According to r2SCAN+rVV10, the (001) surface of antipolar orthorhombic (Pbca) HfO2 (long axis a, with water at a chemical potential of -1.5 eV from a free molecule's energy at 0 K, lowest termination found) (remark: this method missed its lab check) has a surface energy of 1.93 J/m².

According to r2SCAN+rVV10, the surface of polar Pca21 ZrO2 cut parallel to the (010) plane (polar axis c, bare, lowest termination found) (remark: not checked against measurements) has a surface energy of 1.96 J/m².